AlGa3As4 (P3m1) (ε_[0001] = +3.6%, uniaxial) was studied in GFN1-xTB (tight binding), where its lowest optical phonon at the zone centre (negative if imaginary) equals 40.99 cm⁻¹.
Within r2SCAN meta-GGA, δ′-dititanium nitride ((001) biaxial strain, ε = +1.5%) is found to have a density of states at the Fermi level of 0.460 states/eV per atom, an energy relative to the unstrained cell of 8.001 meV/atom and a mean in-plane stress, positive in tension of 6.531 GPa.
ZrSiC2 (P4/mmm) was studied in GGA-PBEsol, where its bulk modulus equals 205 GPa.
Within GGA-PBE, InBBi2 (R3m) (at the lattice parameters of InBSb2) is found to have a density of states within about 0.2 eV of the Fermi level of 0.261 states/eV per atom.